Computed values

formula	space group	system	theory	remark	¹⁷⁷Hf isotropic hyperfine parameter a_iso [MHz]	¹⁷⁷Hf anisotropic hyperfine parameter b (A∥ = a + 2b) [MHz]
monoclinic HfO2	P2_1/c, no. 14	(N_O + C_O) complex, charge +2, spin 1/2, on the O site with 3 Hf at a mean 2.08 Å and the O site with 3 Hf at a mean 2.08 Å, about C1 symmetry, nucleus: Hf with 6 O at 2.03 to 2.25 Å and 1 C at 2.38 Å, 2.38 Å from the atom with the most spin	r²SCAN on HSE06 geometries	hardly checked against measurements for such a metal; the orbital term is left out, and may be large; the isotropic part lacks core polarization	39.5	4.52